Simulation summary

| crystal | symmetry | case | functional | remark | result |
|---|---|---|---|---|---|
| TaC | Fm-3m | randomly placed C vacancies, 5.8 per 100 lattice sites, or 12% of the C sites | PBEsol | - | typical C–C nearest-neighbor distance 3.11 Å; typical separation of C from its nearest Ta neighbour 2.18 Å; typical Ta–Ta nearest-neighbor distance 3.07 Å |
| amorphous indium gallium zinc oxide with an atomic ratio of In:Ga:Zn = 2:1:1 | - | In atom (bonded to 4 O at 2.05 to 2.15 Å), defect-free, melt-quenched sample 5 | HSE06 on r2SCAN geometries | such values missed their lab check, which had only other elements; a learned potential made the glass | QCC C_Q for In-115 390 MHz |
| tetragonal Hf0.5Zr0.5O2:Ce (P42/nmc, Ce at 6.25% of cations) | - | polar-phase (111) in-plane lattice, ε∥ = -2%, this phase in its lowest-energy epitaxial orientation, single quasirandom Hf15Zr15Ce2O64 supercell | r2SCAN+rVV10 | the tetragonal cell is distorted, and is tetragonal only on average | density ρ 8.007 g/cc; effective infrared-active mode frequency 277 1/cm |
| H-terminated Ge(110) (one H per surface Ge atom) | - | etch step (*Ge)(*GeH)GeF2 + F2(g) → (*Ge)GeF3 + *GeHF (F2 breaking the Ge-Ge chain bond; once the site has reacted with 1 HF), cell area 1.36 nm² | r2SCAN+rVV10 | its k-points omit Γ, so the gap may be too wide | vacuum-referenced highest occupied eigenvalue of the slab prior to the step -5.24 eV; slab LUMO energy vs. vacuum before the reaction step -3.19 eV |
| methyl-terminated OSG (SiCOH) with Me/Si = 1.0 (Si22C22O33H66 cell) | - | reaction Si-O + HCl → Si-Cl + H-O of one molecule with one Si-O bond, average of 3 typical bonds | rev-vdW-DF2 on r2SCAN+rVV10 geometries | barely checked against measurements; the glass is a bond-switching model; probably about 0.2 eV too low, to judge by coupled cluster on molecules | relative TS energy ΔETS (w.r.t. the gas-phase reactant and guest-free glass) 1.21 eV; barrier height from the molecule's lowest-energy configuration adjacent to the bond 1.54 eV |
| a-InGaZnO4 at a low density of 5.53 g/cm³ | - | O atom (bonded to 2 In and 1 Ga; to 2 In, 1 Ga and 1 Zn without the defect; 3.00 Å from the defect) at interstitial H (charge +1; as a hydroxyl; nearest metals In at 2.6 Å, In at 2.7 Å, Zn at 2.8 Å, Zn at 3.0 Å and In at 3.1 Å) | r2SCAN | such values missed their lab check; a learned potential made the glass | C_Q (e²qQ/h) of ¹⁷O 6.24 MHz; EFG asymmetry parameter η 0.10 |
| gaseous AsH2Me | - | name: methylarsine | ωB97M-V//ωB97X-D3(BJ) | - | proportion of As 4p character in the vertically ionised molecular orbital 66 %; proportion of As 4s character in the vertically ionised molecular orbital 14 %; proportion of H 1s character in the vertically ionised molecular orbital 10 %; proportion of C 2p character in the vertically ionised molecular orbital 8 %; RMS radius of the orbital vacated by vertical ionization 1.6 Å |
| Br adsorbed on clean Cu(100), coverage 11.8 nm⁻² | - | 1.01 nm² supercell | r2SCAN+rVV10 | a rebuilt layer, which a real surface needn't reach; from a provisional projection | mean ICOHP per Br–Cu bond, added Br with 3 Cu neighbours -1.25 eV; ICOBI_avg (Br–Cu) for added Br with 3 Br–Cu bonds 0.18 |
| the reaction CCHO* → CCO* + H* on Mo(321) | - | - | rev-vdW-DF2 | - | breaking C-H bond distance at the TS 1.58 Å; abs(ν_imag) at the TS, rigid slab 913 1/cm; net atomic Bader charges summed over the adsorbate in the transition state -1.77 e; ZPE(TS) − ZPE(reactant state) -0.17 eV |
| surface reaction CH3C_ads → CH3_ads + C_ads over Rh(111) | - | - | rev-vdW-DF2 | this method missed its lab check | energy barrier for the surface reaction from the adsorbed initial state 1.69 eV |
| amorphous indium gallium zinc oxide with an atomic ratio of In:Ga:Zn = 1:1:4 | - | O atom (bonded to 1 In and 3 Zn at 2.00 to 2.23 Å), defect-free, melt-quenched sample 1 | r2SCAN with semicore states | such values missed their lab check; a learned potential made the glass | C_Q (e²qQ/h) of ¹⁷O 3.47 MHz |
| gas-phase elimination of the SiH3⁻ anion from Si(SiH3)F⁻ to leave SiF | - | - | ωB97M-V//ωB97X-D3(BJ) | not checked against measurements | energy of dissociation at 0 K 2.21 eV |
| gas-phase reaction Zn(OtBu)2 + NH3 → Zn(NH2)(OtBu) + tBuOH | - | - | transition-state theory on r2SCAN-D4//PBE0-D3(BJ) | not checked against measurements; the saddle lies below the separated products; the reactants first form a complex; the barrier from the reactants' complex may be much higher | log10(k_obs/s⁻¹) under pseudo-first-order conditions, 100 Pa co-reactant, 200 °C 2.7; log10(k_obs/s⁻¹) under pseudo-first-order conditions, 100 Pa co-reactant, 300 °C 2.6; log10(k_obs/s⁻¹) under pseudo-first-order conditions, 100 Pa co-reactant, 400 °C 2.5 |
| dissociation of adsorbed Al(N(CH3)2)2Br into adsorbed Al(N(CH3)2)2 and Br on Al-terminated Al3Ti(110) | - | - | harmonic transition-state theory on optB88-vdW//rev-vdW-DF2 | the same calculation in rev-vdW-DF2 missed its lab check on barriers | log10 of the forward rate constant in s⁻¹ at 200 °C 9.2; log10 of the forward rate constant in s⁻¹ at 300 °C 9.8; log10 of the forward rate constant in s⁻¹ at 400 °C 10.3; common logarithm of the rate constant of the back reaction in s⁻¹ per site, at 300 °C and unit coverages 11.3; log10 of the reactive sticking coefficient at 300 °C 0.0 |
| NO adsorbed on Ru(0001), with a quarter layer of O in hcp hollows (2×2) | - | coverage 0.99 per nm², intact | RPBE | not checked against measurements | E_slab+ads − E_slab − E_ads,free -2.21 eV |
| reaction AuS⁻(g) → Au(g) + S⁻(g) | - | - | ωB97M-V//ωB97X-D3(BJ) | not checked against measurements; includes a large, rough spin-orbit shift | energy of dissociation at 0 K 2.80 eV |
| the reaction SiH2Cl2* → SiHCl2* + H* on Si-terminated C54-TiSi2(111) | - | - | rev-vdW-DF2 | not checked against measurements | ΔE_rxn (species adsorbed separately) -0.51 eV |
| gaseous bis(acetylacetonato)tin (Sn(acac)2) | - | Sn atom (bonded to 4 O), isolated-molecule calculation | RPBE ΔSCF on r2SCAN+rVV10 geometries | its calibration, in a metal, may not carry over | Sn 3d5/2 core-electron binding energy (CEBE) relative to vacuum after calibration to a single measured line 491.72 eV |
| dangling bond on a Ga atom back-bonded to two As and one O, near the interface between Al2O3 and In0.5Ga0.5As(001) terminated by cations | - | 0.5 Å into the In0.5Ga0.5As from interface 2, the lower cation-terminated (001) face of In0.5Ga0.5As against Al2O3, total charge 0, reaction: Ga• + HCl → Ga-Cl + H | RPBE | one path at one site in one model; the dangling bond's spin starts on another atom; the released atom ends up bonded, not free; not checked against measurements | initial-state energy relative to the isolated neutral dangling bond and gas-phase HCl 0.93 eV; ETS − E(DB⁰) − E(HCl, gas) 1.03 eV; reaction energy from isolated reactants to isolated products 1.32 eV |
| the gas-phase dissociative electron attachment e⁻ + Si(OtBu) → Si⁻ + OtBu | - | - | B2GP-PLYP-D3(BJ)//ωB97X-D3(BJ) | not checked against measurements | Eth (thermochemical, 0 K) 3.39 eV |
| wurtzite AlN with 25% Ca and 12.5% Ta on the cation sublattice | - | zero stress, one Al30Ca12Ta6N48 special quasirandom structure (SQS), single-domain | r2SCAN | the same calculation in r2SCAN+rVV10 missed its lab check | d33 27.3 pm/V; d31 -8.7 pm/V; d15 -4.4 pm/V; film piezoelectric modulus d33,f under substrate clamping, along c 14.76 pm/V |
| tetragonal ZrO2 | - | point defect Ni_i | r2SCAN with HSE06 band edges | a lower state may be missing; less sure for a partly filled d or f shell; the host's gap may be too narrow | (2+/+) charge transition level above the VBM 3.47 eV; (2+/+) charge transition level below the CBM 2.24 eV; (+/0) charge transition level above the VBM 4.29 eV; (+/0) charge transition level below the CBM 1.42 eV |
| Si | - | Ga_Si-Zn_Si pair, charge-state-specific ground-state geometry | HSE06 | - | V_rel (q = 0) 9.0 Å^3; min. slope of formation energy vs. (001) biaxial tensile strain across orientational variants of the defect, charge 0 -98 meV/%; max. slope of formation energy vs. (001) biaxial tensile strain across orientational variants of the defect, charge 0 -54 meV/%; rate of change of the formation energy with uniaxial-stress tensile strain along [110], q = 0, lowest value over orientations -106 meV/%; strain derivative of the defect formation energy for uniaxial stress along [110] (tensile strain positive), charge state 0, maximum over defect orientations 14 meV/% |
| loss of one F atom from adsorbed CF3C(O)O to the Ir(111) surface, leaving CF2C(O)O* and F* | - | - | harmonic transition-state theory on rev-vdW-DF2 | this method missed its lab check on barriers; the barrier may be too low, as DFT didn't follow the whole path | log10 of the forward rate constant in s⁻¹ at 200 °C -2.0; log10 of the forward rate constant in s⁻¹ at 300 °C 0.7; log10 of the forward rate constant in s⁻¹ at 400 °C 2.5; common logarithm of the rate constant of the back reaction in s⁻¹ per site, at 300 °C and unit coverages 4.3 |